Computed values

With DFT (PBEsol), we obtain for Cd2InSbO2 [I4/mmm] (at 5 GPa) a density of states within about 0.2 eV of the Fermi level of 0.114 states/eV per atom.

With revPBE, we obtain for the Ti-W compound TiW [Pm-3m] (+1% isotropic strain within the (001) plane) a density of states within about 0.2 eV of the Fermi level of 1.634 states/eV per atom and a mean Fermi velocity of 4.504 10⁵ m/s.

With r2SCAN meta-GGA, we obtain for ordered Si0.5Sn0.5 [Fm-3m] a density of states within about 0.2 eV of the Fermi level of 0.501 states/eV per atom and a mean Fermi velocity of 13.10 10⁵ m/s.

With DFT (PBE), we obtain for the strontium hafnium manganese oxide Sr2HfMnO6 [P4/mmm] (in the Sr2HfTiO6 lattice) (remark: doubtful) a density of states within about 0.2 eV of the Fermi level of 0.183 states/eV per atom and a spin polarisation near the Fermi level of 37.37 %.

Calculations on the Mo-Ru compound MoRu [P-6m2] with PW91 yield a density of states within about 0.2 eV of the Fermi level of 0.896 states/eV per atom and a mean Fermi velocity of 5.155 10⁵ m/s.

With DFT (PBEsol), we obtain for FeB-type TiSi [Pnma] (+0.8% isotropic strain within the (010) plane) a density of states within about 0.2 eV of the Fermi level of 0.318 states/eV per atom, an energy relative to the unstrained cell of 1.590 meV/atom and a mean in-plane stress, positive in tension of 2.260 GPa.

Calculations on ordered Hf0.25Ti0.75N [R-3m] (uniaxial [0001] strain of +2%, laterally clamped) with optB86b-vdW yield a density of states within about 0.2 eV of the Fermi level of 0.397 states/eV per atom.

With revTPSS, we obtain for the lanthanum titanium bismuth oxide LaTi2BiO6 [R32] a density of states within about 0.2 eV of the Fermi level of 0.395 states/eV per atom.

With r2SCAN meta-GGA, we obtain for the Hf-Nb-Re compound HfNbRe2 [C2/m] a density of states within about 0.2 eV of the Fermi level of 0.498 states/eV per atom and a mean Fermi velocity of 6.353 10⁵ m/s.

With DFT (PBE), we obtain for the Mg-La-Ni compound MgLa2Ni2 [P4/mbm] (-1% isotropic strain within the (001) plane) (remark: doubtful) a density of states within about 0.2 eV of the Fermi level of 0.722 states/eV per atom.

Calculations on the silver indium antimonide Ag3In3Sb2 [Pmm2] (at 4 GPa) with DFT (PBE) yield a density of states within about 0.2 eV of the Fermi level of 0.391 states/eV per atom.

Calculations on HfWCSn [R3m] with DFT (PBEsol) yield a density of states within about 0.2 eV of the Fermi level of 0.502 states/eV per atom and a mean Fermi velocity of 4.832 10⁵ m/s.

Calculations on ZrN [P-6m2] with DFT (PBE) yield a density of states within about 0.2 eV of the Fermi level of 0.755 states/eV per atom, a mean Fermi velocity of 3.148 10⁵ m/s and an energy relative to the rocksalt structure of 390.6 meV/atom.

Calculations on cubic perovskite SrTaO3 with DFT (PBEsol) (remark: doubtful) yield a density of states within about 0.2 eV of the Fermi level of 0.225 states/eV per atom.

With revPBE, we obtain for the Sc-V-Mo compound ScVMo2 [P2/m] (+3% isotropic strain within the (010) plane) a density of states within about 0.2 eV of the Fermi level of 1.063 states/eV per atom, a mean Fermi velocity of 3.473 10⁵ m/s, an energy relative to the unstrained cell of 15.20 meV/atom and a mean in-plane stress, positive in tension of 4.423 GPa.

With r2SCAN meta-GGA, we obtain for a sheet of ZrSnSe4 (+1.6% biaxial strain in its plane) a density of states within about 0.2 eV of the Fermi level of 0.140 states/eV per atom.

Calculations on ZrMoCN [P3m1] (+1.5% uniaxial strain along [0001]) with r2SCAN meta-GGA yield a density of states within about 0.2 eV of the Fermi level of 0.740 states/eV per atom, a mean Fermi velocity of 3.007 10⁵ m/s, an energy relative to the unstrained cell of 1.621 meV/atom and a uniaxial stress, positive in tension of 3.586 GPa.

With MS2, we obtain for the niobium cadmium phosphide Nb2Cd3P4 [P-43m] (in the Nb2Cd3As4 lattice) a density of states within about 0.2 eV of the Fermi level of 0.678 states/eV per atom.

Calculations on the Ca-Zn compound CaZn2 [Imma] with DFT-LDA yield a density of states within about 0.2 eV of the Fermi level of 0.498 states/eV per atom.

With DFT (PBE), we obtain for Ga2NP [P3m1] (+2% biaxial (0001) strain at constant perpendicular cell length) a density of states within about 0.2 eV of the Fermi level of 0.083 states/eV per atom, an energy relative to the unstrained cell of 9.058 meV/atom and a mean in-plane stress, positive in tension of 4.280 GPa.

With DFT (PBEsol), we obtain for Ca2AgIn [Amm2] a density of states within about 0.2 eV of the Fermi level of 0.797 states/eV per atom and a mean Fermi velocity of 3.899 10⁵ m/s.

With LAK, we obtain for the Ga-Pb compound Ga2Pb [P-3m1] a density of states within about 0.2 eV of the Fermi level of 0.413 states/eV per atom and a mean Fermi velocity of 12.16 10⁵ m/s.

Calculations on B2 CoGa [Pm-3m] with r2SCAN meta-GGA (remark: doubtful: the average over energy may be far from the value at the Fermi level itself, and can even change the other way) yield a density of states within about 0.2 eV of the Fermi level of 0.624 states/eV per atom.

With DFT (PBEsol), we obtain for the titanium tungsten nitride TiWN2 [R-3m] a density of states within about 0.2 eV of the Fermi level of 0.510 states/eV per atom and a mean Fermi velocity of 6.280 10⁵ m/s.